First-principles data

Calculations on a surface Ir atom (bonded to O and 9 Ir, and to I of the adsorbate; 1.2 Å below the adsorbate-free surface's top heavy atom; one of 2 alike) beside intact adsorbed TiI4 on Ir(111)-(2×2) with 0.25 ML of O in fcc sites (adsorbate coverage of 0.98 per nm²) with r2SCAN+rVV10 (remark: at best metastable, as a reacted form is lower; a bond of the surface opens) yield a r(Ir-O) of 2.02 Å, a min. Ir-Ir bond distance of 2.58 Å, a maximum bond distance r_max(Ir–Ir) of 2.97 Å and a d(Ir–I_ads) of 2.80 Å.